{"formula": "AuNb6Rh", "sg": "Pm-3, #200", "xc": "HSE12", "density of states within about 0.4 eV of the Fermi energy [states/eV per atom]": 0.628}
{"formula": "SrLa2SnO6", "sg": "R-3", "case": "-3% uniaxial strain along [11-20]", "xc": "r2SCAN", "V/N [Å³ per atom]": 15.5}
{"formula": "PbSiSn2", "sg": "R3m, #160", "case": "lattice fixed to that of Sn2GeSi", "xc": "r2SCAN", "average nearest-neighbor distance [Å]": 2.596, "mean bond length between the Pb site and its 4 nearest neighbours [Å]": 2.746}
{"formula": "Ag2BeGeO4", "sg": "I-4, #82", "xc": "MACE-MPA-0 (machine-learned potential)", "elastic constant C44 [GPa]": 28.90, "VRH Poisson's ratio": 0.372, "aggregate compressional wave velocity VP [km s⁻¹]": 4.868, "transverse wave speed cT in a polycrystalline solid [km s⁻¹]": 2.196, "Debye temperature from elastic wave velocities [K]": 319.4}
{"formula": "AlInNSb", "sg": "R3m, #160", "xc": "PET-OMat-S (machine-learned potential)", "remark": "doubtful: it relaxed to a cell whose proportions differ from the given one's by over 8%", "V/N [Å³ per atom]": 20.2}
{"formula": "BaIr2O6", "sg": "P-31m, #162", "xc": "vdW-DF2", "density of states within about 0.2 eV of the Fermi energy [states/eV per atom]": 0.606}
{"formula": "BaCaOS", "sg": "P63mc, #186", "xc": "PBEsol+U", "low-frequency dielectric constant": 10.1}
{"formula": "Al2Co3V", "sg": "P4/mmm, #123", "case": "lattice fixed to that of VCo3Ga2", "xc": "MS2", "density of states within about 0.2 eV of the Fermi energy [states/eV per atom]": 0.577}
{"formula": "FePt2Sb", "sg": "I4/mmm, #139", "xc": "PBEsol", "lowest zone-centre optic mode frequency (negative when imaginary) [cm-1]": 44.25}
{"formula": "orthorhombic zinc silicon nitride", "case": "+1.8% shear, axes [001] and [100]", "xc": "PBEsol", "remark": "without LO-TO splitting", "highest Γ-point phonon frequency [cm-1]": 922}
{"formula": "TiWZn4", "sg": "P4/mmm, #123", "xc": "MACE-MPA-0 (machine-learned potential)", "remark": "doubtful: it relaxed to a cell whose proportions differ from the given one's by over 8%", "G_Hill [GPa]": 55.10, "VRH Young's modulus [GPa]": 145.8, "elastic constant C11 [GPa]": 211.9, "elastic constant C12 [GPa]": 113.2, "elastic constant C13 [GPa]": 117.2, "elastic constant C33 [GPa]": 143.2}
{"formula": "Ag2Cs2SeTe", "sg": "P-6m2, #187", "xc": "PBEsol", "E_f [eV/atom]": -0.65}